ωB97M-V/C-PCM//B3LYP-D4 predicts that water attack on cluster-modeled AlAs (Al(OH)2(H2O)-AsH2) with Al-As bond rupture in aqueous solution (hydrolysis in pure water, 3 additional explicit water molecules) (remark: this method missed its lab check; includes the metal's uptake of water; the metal may hold too few waters) has a relative Gibbs energy of the pre-reactive complex (25 °C, separated reactants as zero) of -23.2 kJ mol⁻¹, a Gibbs energy of the first transition state relative to the separated reactants, Al-As breaks, 25 °C of 18.4 kJ mol⁻¹, a ΔG_INT relative to infinitely separated reactants (bond cleaved, no new group besides water bound to the metal), 25 °C of 7.4 kJ mol⁻¹ and a ΔG(separated reactants → product complex) at 25 °C of -79.7 kJ mol⁻¹.
r²SCAN+rVV10 gives an F atom (bonded to Si; one of 2 alike) of intact adsorbed SiF4 on fluorinated monoclinic HfO2(001) surface with 7.6 bridging F atoms per nm² (adsorbed at an areal density of 0.95/nm²) (remark: one of several forms of this termination; the surface is metastable, as it has a lower form; at best metastable, as a reacted form is lower) an internuclear distance of the fluorine-silicon bond of 1.57 Å and a height above the topmost non-hydrogen atom of the adsorbate-free surface of 2.1 Å.
r²SCAN+rVV10 gives a single Cu adatom on two layers of pseudomorphic Cu on W(110) (remark: the adatom is partly embedded, or the surface buckles under it; the added element's arrangement is assumed) a closest Cu separation at the energetically most favourable adsorption site of 2.35 Å, a vertical distance above the outermost atom of the clean surface, at the minimum-energy site of -0.05 Å, a Bader charge in the most favourable adsorption site of -0.06 e and a magnitude of the adatom's Hirshfeld magnetic moment (spin only) at the lowest-energy site of 0.00 Bohr magnetons.
HSE06 on r²SCAN+rVV10 geometries predicts that monoclinic (P21/c) Hf0.75Zr0.25O2 with Sr on 3.12% of the cation sites and compensating vacancies on 1.56% of the O sites (stress-free, one quasi-random Hf23Zr8SrO63 cell) (remark: not checked against measurements) has a calculated E_gap (counting any defect levels) of 5.27 eV.
DFT-r2SCAN gives N on O's site next to P on Si's site in ZrSiO4 (I41/amd) (charge 0, Cs symmetry, local vibrational mode: the 2nd highest of 2, in a phonon gap) (remark: its lab check passed, but had no case like this; may lie within the host's longitudinal optical band) a harmonic wavenumber of 698 cm-1 and a localised-mode wavenumber in the harmonic approximation for ¹⁵N rather than ¹⁴N on the defect's N site of 693 cm-1.
DD-r²SCAN predicts that an Al_{Ga}-V_{Ga} pair in indium gallium zinc oxide (P2/m) (ordered-cation model, N↑ − N↓ equivalent to 1 μB at q = -2 and 0 μB at q = -3, q = -3 not in its lowest-energy configuration but a metastable one) has a triple acceptor level (2-/3-) above Ev of 2.40 eV and a triple acceptor level (2-/3-) below Ec of 1.69 eV.
rev-vdW-DF2 gives the reaction ZrCl* → Zr* + Cl* on Al-terminated D023-ZrAl3(110) a Zr–Cl distance in the transition state, breaking bond of 3.53 Å, a magnitude of the TS imaginary frequency with the slab atoms held fixed of 70 cm-1, a net atomic Bader charges summed over the adsorbate in the transition state of -0.22 e and a ZPE difference between transition state and initial state of -0.01 eV.
harmonic transition-state theory on RPBE//rev-vdW-DF2 gives the surface reaction SiH3Cl* → SiH2Cl* + H* over PtSi(011), Si-terminated, axes b < a < c, with a preadsorbed F density of 5.1 per nm² (supercell area of 1.58 nm²) (remark: the reactant is unbound in this method, so this means little) a lg(k_fwd/s⁻¹) at 200 °C of 2.8, a lg(k_fwd/s⁻¹) at 300 °C of 4.5 and a lg(k_fwd/s⁻¹) at 400 °C of 5.7.
TASK predicts that an ordinary bond between two As atoms in the near-interface region of Al2O3 on (001)-oriented, As-terminated In0.5Ga0.5As (1.2 Å inside In0.5Ga0.5As from interface 2, where its bottom As-terminated (001) surface meets Al2O3) (remark: one site in one model; one charge is only metastable; a lower state of another sort isn't counted; includes a wider rearrangement of the stack; the same calculation in HSE06 missed its lab check) has a defect transition level (+1/0) above EV of In0.5Ga0.5As of -0.44 eV.
DFT-r2SCAN predicts that cleavage through a sheet of Ni on Cu sites in the (100) plane of Cu (Fm-3m) (3.92 Ni per nm² or 1 per 4 primitive cells of the plane, neutral cell, cut between atomic planes 1.79 Å apart, with Ni on the relaxed surface after cleaving) has a work function φ (of the face with Ni) of 4.69 eV.
harmonic transition-state theory on RPBE//rev-vdW-DF2 predicts that the reaction HfCpCl3* + SiCl3* → HfCpCl2* + SiCl4* on Si-terminated HfSi(210) (axes b < c < a) (remark: a lower minimum than the products' lies just after the saddle) has a log10 of the reverse rate constant in s⁻¹ at 300 °C, per site at unit coverages of 9.7.
rev-vdW-DF2 with HSE06 band edges gives Ni on Al's site in Al2SbAs (P-4m2) (an ordered alloy, with the pure elements as reservoirs) (remark: not checked against measurements) a defect formation energy at mid-gap of 1.72 eV and a stable charge state q at midgap EF of 0.00 e.